DFT results

gas-phase dissociative ionization e⁻ + YCl2(OMe) → YCl2⁺ + OCH3 + 2 e⁻
functional: r²SCAN-D4//ωB97X-D3(BJ)
remark: not checked against measurements
0 K thermochemical threshold energy: 11.38 eV

amorphous InGaZnO$_{4}$, Ga atom (bonded to 5 O at 1.90 to 2.00 Å), pristine, quenched model 2
functional: r²SCAN
remark: such values missed their lab check; a learned potential made the glass; the sign means little, as η is near 1
gallium-71 quadrupolar coupling C_Q: 10.2 MHz
asymmetry parameter η of the electric field gradient tensor: 0.95

cyclo[CCHCH(O)CHCHCH] adsorbed on Mo(321)
functional: rev-vdW-DF2
minimum bond length from adsorbed-species oxygen to surface molybdenum: 2.05 Å
minimum bond length from adsorbed-species carbon to surface molybdenum: 2.17 Å
minimum bond length from adsorbed-species hydrogen to surface molybdenum: 2.00 Å
d(O–C) in the adsorbate: 1.51 Å
longest carbon-carbon bond length in the adsorbate: 1.55 Å
d(C–H) in the adsorbate: 1.16 Å

interstitial Cu atom in amorphous hydrogenated silicon carbonitride, a-SiCN:H, containing 21 at.% H, charge state +2, averaged over the lowest-energy site in each cell
functional: r²SCAN
remark: this method missed its lab check; the glass is a bond-switching model; the guest binds to a flaw of the glass in some cells; an electronic state is unsure
separation of the copper atom from its closest neighbor: 1.73 Å

the gas-phase dissociative electron attachment e⁻ + Ge(OMe)2 → Ge(OMe)⁻ + OCH3
functional: r²SCAN-D4//ωB97X-D3(BJ)
remark: not checked against measurements
0 K thermochemical threshold energy: 2.96 eV

the reaction CH3C(N)CH2O* → CH3C(N)CHO* + H* on Cu(111)
functional: r²SCAN+rVV10//rev-vdW-DF2
remark: not checked against measurements
ΔE of reaction with adsorbates at infinite separation: 0.20 eV

gas-phase electron-impact dissociative ionization InCl$_{3}$ + e⁻ → Cl⁺ + InCl$_{2}$ + 2e⁻
functional: r²SCAN-D4//ωB97X-D3(BJ)
remark: not checked against measurements
0 K thermochemical threshold energy: 16.63 eV

Si(100)-(2×1), with one F on each dimer atom, C atom (in C7H5CoO2; bonded to O and Co) of reacted CoCp(CO)2 (inserted into a surface Si-Si bond), coverage 0.85 per nm²
functional: HSE06 ΔSCF on r²SCAN+rVV10 geometries
remark: its lab check passed, but had no case like this; other products may be lower; less sure, as electrons probably drifted into a level that the hole pulls down
C 1s BE (vs. E$_{vac}$ of the adsorbate-free surface, one-point calibration to experiment): 292.86 eV